Calculated properties

[r²SCAN+U+rVV10] CsHg2MnCl8 [P-1, no. 2]: formation energy = -1.2 eV per atom